Computed values

CaZrO$_3$ (calcium zirconium oxide) [R3c], temperature: 600, mass of: Ca, mass: 127.3
functional: Boltzmann equation in r2SCAN, with Ca's mass set to 127.3
average lattice thermal conductivity at 600 K (BTE, r2SCAN) with the atomic mass of one element changed: 3.75 W/(m·K)
largest eigenvalue of κ$_{lat}$ (r2SCAN, phonon BTE, T = 600 K, one element's mass altered): 3.77 W/(m·K)
lowest directional κ$_L$ at 600 K (r2SCAN, phonon BTE, mass of one element altered): 3.72 W/(m·K)
lattice thermal conductivity anisotropy κ$_{max}$/κ$_{min}$ at 600 K with one element's mass changed (BTE, r2SCAN): 1.01
orientationally averaged lattice thermal conductivity κ$_l$ at 600 K with monoisotopic elements and mass substitution on one species (Peierls–Boltzmann equation, r2SCAN): 3.77 W/(m·K)
mean relative phonon linewidth at 600 K (BTE, r2SCAN, one element's mass changed): 5.57 %

CaAl$_4$O$_7$ (CA2) [C2/c], temperature: 600, mass of: Ca, mass: 10.0
functional: Boltzmann equation in r2SCAN, with Ca's mass set to 10
average lattice thermal conductivity at 600 K (BTE, r2SCAN) with the atomic mass of one element changed: 6.35 W/(m·K)
largest eigenvalue of κ$_{lat}$ (r2SCAN, phonon BTE, T = 600 K, one element's mass altered): 8.15 W/(m·K)
lowest directional κ$_L$ at 600 K (r2SCAN, phonon BTE, mass of one element altered): 5.17 W/(m·K)
lattice thermal conductivity anisotropy κ$_{max}$/κ$_{min}$ at 600 K with one element's mass changed (BTE, r2SCAN): 1.58
orientationally averaged lattice thermal conductivity κ$_l$ at 600 K with monoisotopic elements and mass substitution on one species (Peierls–Boltzmann equation, r2SCAN): 6.35 W/(m·K)
mean relative phonon linewidth at 600 K (BTE, r2SCAN, one element's mass changed): 2.34 %

GaGeO3 [P-31m], temperature: 600, mass of: O, mass: 71.0
functional: Boltzmann equation in r2SCAN, with O's mass set to 71
average lattice thermal conductivity at 600 K (BTE, r2SCAN) with the atomic mass of one element changed: 7.71 W/(m·K)
largest eigenvalue of κ$_{lat}$ (r2SCAN, phonon BTE, T = 600 K, one element's mass altered): 8.82 W/(m·K)
lowest directional κ$_L$ at 600 K (r2SCAN, phonon BTE, mass of one element altered): 5.48 W/(m·K)
lattice thermal conductivity anisotropy κ$_{max}$/κ$_{min}$ at 600 K with one element's mass changed (BTE, r2SCAN): 1.61
orientationally averaged lattice thermal conductivity κ$_l$ at 600 K with monoisotopic elements and mass substitution on one species (Peierls–Boltzmann equation, r2SCAN): 7.74 W/(m·K)
mean relative phonon linewidth at 600 K (BTE, r2SCAN, one element's mass changed): 2.10 %

Mg$_3$V$_2$O$_8$ (magnesium orthovanadate) [Cmce], temperature: 600, mass of: Mg, mass: 137.0
functional: Boltzmann equation in r2SCAN, with Mg's mass set to 137
average lattice thermal conductivity at 600 K (BTE, r2SCAN) with the atomic mass of one element changed: 2.99 W/(m·K)
largest eigenvalue of κ$_{lat}$ (r2SCAN, phonon BTE, T = 600 K, one element's mass altered): 3.18 W/(m·K)
lowest directional κ$_L$ at 600 K (r2SCAN, phonon BTE, mass of one element altered): 2.75 W/(m·K)
lattice thermal conductivity anisotropy κ$_{max}$/κ$_{min}$ at 600 K with one element's mass changed (BTE, r2SCAN): 1.16
orientationally averaged lattice thermal conductivity κ$_l$ at 600 K with monoisotopic elements and mass substitution on one species (Peierls–Boltzmann equation, r2SCAN): 3.01 W/(m·K)
mean relative phonon linewidth at 600 K (BTE, r2SCAN, one element's mass changed): 4.54 %